With r²SCAN, we obtain for F1 N3 O1 Si3 (space group Pm) a formation energy from the elements of -1.92 eV per atom.
Calculations on Ba2 Cu1 Ge2 Rh1 (space group P2₁) with GGA-PBE yield a formation energy from the elements of -0.55 eV per atom.
Calculations on Cl6 Cr1 Ru1 (space group C2) with r2SCAN+U+rVV10 yield a formation energy from the elements of -1.07 eV per atom.
With r²SCAN, we obtain for Th₂CH₃ (space group P3̄m1) a formation energy from the elements of -0.60 eV per atom.
Calculations on Au3 La2 Pd7 (space group R3m) with r2SCAN+rVV10 yield a formation energy from the elements of -0.63 eV per atom.
With r²SCAN, we obtain for Al2 Pt6 Si1 (space group P6̄2m) a formation energy from the elements of -0.75 eV per atom.
Calculations on Hf3 Mn2 O13 Ta2 (space group C2/m) with GGA-PBE yield a formation energy from the elements of -2.76 eV per atom.
Calculations on Cs2 O9 Te3 Ti1 (space group P6₃/m) with r2SCANh yield a formation energy from the elements of -1.73 eV per atom.
With r²SCAN, we obtain for O7 Tl2 U2 (space group C2/m) a formation energy from the elements of -2.64 eV per atom.
Calculations on Co4 Li1 Y1 (space group F4̄3m) with r²SCAN yield a formation energy from the elements of -0.01 eV per atom.
Calculations on Li14 O13 Si3 (space group C2/c) with r²SCAN yield a formation energy from the elements of -2.45 eV per atom.
With PBE+D3, we obtain for H6 I1 N1 Si1 (space group P2₁/m) a formation energy from the elements of -0.29 eV per atom.
Calculations on Ba1 O3 Re1 (space group C2/m) (spin-restricted) with r²SCAN yield a formation energy from the elements of -2.36 eV per atom.
With r²SCAN, we obtain for Mn4 Ni3 Pt1 (space group I4/mmm) a formation energy from the elements of -0.39 eV per atom.
With r2SCAN+U, we obtain for CrGeO4 (space group I41md) a formation energy from the elements of -1.98 eV per atom.
Calculations on F6 Fe2 Na1 (space group P1) with r2SCAN+U yield a formation energy from the elements of -2.67 eV per atom.
With HSE, we obtain for Na1 S2 Sc1 (space group R3̄m) a formation energy from the elements of -1.95 eV per atom.
With r²SCAN, we obtain for In1 Mn1 Na1 S3 (space group P6₃mc) a formation energy from the elements of -1.10 eV per atom.
With r2SCAN+rVV10, we obtain for NbTe2Cl5 (space group P-1) a formation energy from the elements of -1.13 eV per atom.
With GGA-PBE, we obtain for Cr2 Cs2 Pt1 S4 (space group Cmme) a formation energy from the elements of -0.81 eV per atom.
With r²SCAN, we obtain for Co2 Mn1 Sc1 (space group P4/mmm) a formation energy from the elements of -0.14 eV per atom.
With r²SCAN, we obtain for La1 Mo1 O6 Sr1 Ti1 (space group Pc) a formation energy from the elements of -3.13 eV per atom.
Calculations on B1 Na1 O2 (space group P2₁/c) with HSE yield a formation energy from the elements of -2.31 eV per atom. As measured, B1 Na1 O2 (R-3c) has a formation enthalpy of -977 kJ/mol (298 K).
With r²SCAN, we obtain for Si (space group P6222) a formation energy from the elements of 0.25 eV per atom.